Computed values

With PBE0-D3(BJ)//ωB97X-D3(BJ), we obtain for gaseous SeEt2 (name: diethylselenium) (remark: not checked against measurements; the ion is at best metastable) an adiabatic electron affinity EA_ad (anion fragments into a weakly bound complex) of -0.63 eV and a vertical photodetachment energy of the anion (loosely associated fragments) of 1.89 eV. With ωB97M-V//ωB97X-D3(BJ), we obtain for gaseous SeH(iPr) (name: hydrido(isopropyl)selenium) (remark: not checked against measurements; the ion is at best metastable) an adiabatic electron affinity EA_ad (anion fragments into a weakly bound complex) of -0.24 eV. With ωB97M-V//ωB97X-D3(BJ), we obtain for gaseous SiCpH3 (name: (cyclopentadienyl)silane) (remark: not checked against measurements; the ion is at best metastable) an adiabatic electron affinity of -0.62 eV and a vertical detachment energy of the anion of 1.54 eV. Calculations on gaseous RhO(OH) (name: hydroxooxorhodium) with B2GP-PLYP-D3(BJ)//ωB97X-D3(BJ) (remark: not checked against measurements) yield an adiabatic electron affinity of 2.22 eV. With ωB97M-V//ωB97X-D3(BJ), we obtain for gaseous SiCl2(acac) (name: (acetylacetonato)dichlorosilicon) (remark: not checked against measurements) an adiabatic EA (anion rearranges during geometry optimization) of 1.17 eV. With B2GP-PLYP-D3(BJ)//ωB97X-D3(BJ), we obtain for gaseous Ru(MeCp)H (name: hydrido(methylcyclopentadienyl)ruthenium) (remark: not checked against measurements; a ground state's spin is unsure) an adiabatic electron affinity of 0.46 eV and a vertical detachment energy of the anion of 0.71 eV. Calculations on gaseous SiF3(OiPr) (name: trifluoro(isopropoxy)silane) with PBE0-D3(BJ)//ωB97X-D3(BJ) (remark: not checked against measurements; the ion is at best metastable; a dipole-bound anion wouldn't show in this basis) yield an adiabatic electron affinity of -0.60 eV. With PBE0-D3(BJ)//ωB97X-D3(BJ), we obtain for gaseous SiEt(NMe2) (name: (dimethylamido)(ethyl)silicon) (remark: not checked against measurements; more diffuse functions might bind the anion more; the ion is at best metastable) an adiabatic electron affinity of 0.02 eV and a vertical detachment energy of the anion of 0.35 eV. Calculations on gaseous SnH2Et2 (name: diethyldihydridotin) with PBE0-D3(BJ)//ωB97X-D3(BJ) (remark: not checked against measurements; the ion is at best metastable) yield an adiabatic electron affinity of -0.58 eV and a vertical detachment energy of the anion of 0.91 eV. With B2GP-PLYP-D3(BJ)//ωB97X-D3(BJ), we obtain for gaseous BCl2(NEt2) (name: dichloro(diethylamino)borane) (remark: not checked against measurements; the ion is at best metastable; a dipole-bound anion wouldn't show in this basis) an adiabatic electron affinity of -0.75 eV. With r2SCAN-D4//ωB97X-D3(BJ), we obtain for gaseous ZnEt(NEtMe) (name: ethyl(ethylmethylamido)zinc) (remark: not checked against measurements; the ion is at best metastable) an adiabatic electron affinity of -0.22 eV and a vertical detachment energy of the anion of 0.53 eV. Calculations on gaseous MoCl(NH2) (name: amidochloromolybdenum) with B2GP-PLYP-D3(BJ)//ωB97X-D3(BJ) (remark: not checked against measurements; a ground state's spin is unsure) yield an adiabatic electron affinity of 1.12 eV and a vertical detachment energy of the anion of 1.59 eV.